Cs₃KH₄ (Cmmm) | DFT (LDA) | modulus of rigidity (Hill average): 8.48 GPa | polycrystalline Young's modulus (Hill): 21.45 GPa | highest Γ-point phonon frequency of the simulation cell: 751.9 cm-1 | Poisson's ratio (Voigt–Reuss–Hill average): 0.264 | aggregate compressional wave velocity V_P: 2.799 km/s | aggregate shear-wave velocity V_S: 1.585 km/s